Task: estimate the r2SCAN result for luzonite-type InGa3P4.
Answer: mass-specific isochoric heat capacity at 298 K 0.392 J/(g K)

Task: estimate the r²SCAN+rVV10 result for Ba2CaTe3 in P-3m1, trigonal.
Answer: mass-specific isochoric heat capacity at 298 K 0.210 J/(g K)

Task: estimate the r2SCAN result for MgZnSi2O6 in C2/c.
Answer: mass-specific isochoric heat capacity at 298 K 0.677 J/(g K)

Task: estimate the r2SCAN result for kuksite (Pb3Zn3(TeO6)(PO4)2).
Answer: mass-specific isochoric heat capacity at 298 K 0.343 J/(g K)

Q: What does r²SCAN+U give for ScZrV2O6 in P1, triclinic?
A: The mass-specific isochoric heat capacity at 298 K is 0.571 J/(g K).

Task: estimate the r2SCAN result for holmium orthophosphate in I4_1/amd, tetragonal.
Answer: mass-specific isochoric heat capacity at 298 K 0.380 J/(g K)

Q: What does r2SCAN give for orthorhombic BVO?
A: The mass-specific isochoric heat capacity at 298 K is 0.354 J/(g K).

Task: estimate the r2SCAN result for Ca2BiVO6 in Cmc2_1, orthorhombic.
Answer: mass-specific isochoric heat capacity at 298 K 0.448 J/(g K)

Q: What does r2SCAN give for MgCdS2 in R-3m, rhombohedral?
A: The mass-specific isochoric heat capacity at 298 K is 0.462 J/(g K).

Task: estimate the r2SCAN result for Li4(OH)3Cl in P21/m.
Answer: mass-specific isochoric heat capacity at 298 K 1.57 J/(g K)

Q: What does r2SCAN give for bismuth indate in R-3, rhombohedral?
A: The mass-specific isochoric heat capacity at 298 K is 0.284 J/(g K).

Task: estimate the r2SCAN result for YAgCr2O8 in I-4m2.
Answer: mass-specific isochoric heat capacity at 298 K 0.520 J/(g K)

Q: What does r²SCAN+rVV10 give for SrCaZnSbAs in Cmc21?
A: The mass-specific isochoric heat capacity at 298 K is 0.308 J/(g K).

Q: What does r²SCAN+rVV10 give for AgZnGaSe3 in Cm, monoclinic?
A: The mass-specific isochoric heat capacity at 298 K is 0.296 J/(g K).

Task: estimate the r2SCAN result for KZn4AsP2 in R-3m, rhombohedral.
Answer: mass-specific isochoric heat capacity at 298 K 0.427 J/(g K)

Task: estimate the r²SCAN+rVV10 result for CsTl2CdCl5 in I4/mcm, tetragonal.
Answer: mass-specific isochoric heat capacity at 298 K 0.262 J/(g K)